DFT results

| formula | space group | system | theory | remark | result |
|---|---|---|---|---|---|
| HfTiTc | I4mm | no spin | r2SCAN meta-GGA | - | shear modulus 55.3 GPa; Young's modulus 148 GPa |
| Au7Li | #139 | - | r2SCAN meta-GGA | - | bulk modulus 134 GPa |
| Fe3PtC | Pm-3m | - | r2SCAN meta-GGA | - | formation energy 0.02 eV/atom |
| AlNiIO6 | #102 | - | r2SCAN meta-GGA | - | formation energy -1.38 eV/atom |
| rhombohedral diarsenic tritelluride | - | - | r2SCAN+rVV10 | - | shear modulus 23 GPa; Young's modulus 55 GPa |
| Ba4O7 | #99 | - | HSE06 hybrid DFT | - | theoretical band gap 3.68 eV |
| KTaN2 | R-3m | - | r2SCAN+rVV10 | - | density 7.61 g/cm³; energy above competing phases 59 meV/atom; cohesive energy 5.79 eV/atom |
| Fe2NiRhAs8 | P-1 | (001) surface, slab: large | r2SCAN meta-GGA | - | adsorption energy of H by r2SCAN -0.31 eV; adsorption energy of O by r2SCAN 0.97 eV; adsorption energy of H less that of O by r2SCAN -1.27 eV |
| V17SiO45 | #8 | - | r2SCAN+U | the magnetic order is undecided | net magnetic moment 0.02 μB/atom |
| RbHf2B6 | Pbcm | (100) surface | r2SCAN meta-GGA | - | surface energy 0.11 J/m2 |
| scheelite-type lutetium vanadate(213) surface | #88 | - | r2SCAN meta-GGA | - | surface energy 1.10 J/m2 |
| SnCd4Zr5B8 | #160 | - | DFT (PBEsol) | - | density 7.36 g/cm³; energy above competing phases 35 meV/atom; states at Fermi level 0.21 per eV per atom |
| Y2Cs3I9 | #15 | - | an estimate of Ce³⁺'s light (r2SCAN+U ΔSCF and a learned potential's force constants, scaled to measurement) | - | estimated energy of Ce³⁺'s 5d-4f emission 2.64 eV |
| NaSr39Cu15ThO64 | P1 | - | r2SCAN+U | - | net magnetic moment 0.00 μB/atom |
| Zn2CuNi(101) surface | #123 | spin-restricted | r2SCAN meta-GGA | - | surface energy 1.66 J/m2 |
| Pb2Hf3B4 | #187 | - | DFT (PBEsol) | - | density 12.26 g/cm³; energy above competing phases 64 meV/atom; states at Fermi level 0.39 per eV per atom |
| VNiB3 | I41/amd | (116) surface, no spin | r2SCAN meta-GGA | - | work function 4.85 eV |
| Ta4Mg9Li10O24 | #1 | - | HSE06 hybrid DFT | - | theoretical band gap 5.79 eV |
| ZnRh2Fe(210) surface | #225 | - | r2SCAN meta-GGA | - | work function 4.33 eV |
| Fe6MgGe6 | #191 | - | r2SCAN meta-GGA | - | formation energy -0.07 eV/atom |
| Th2InSb | Fm-3m | (331) surface | r2SCAN+rVV10 | - | surface energy 0.91 J/m2 |
| KBaRhMoO6 | F-43m | - | r2SCAN meta-GGA | - | volume 12.5 Å³/atom |
| Pt2Ni3Co | #12 | - | r2SCAN meta-GGA | - | largest atomic moment 2.07 μB; magnetisation 0.78 T; size of the spin polarisation at Fermi level 63 %; lead of parallel spins over the best other order 30 meV per magnetic atom |
| GaBiSe3 | #40 | - | vdW-DF3-opt2 | - | volume 29.0 Å³/atom |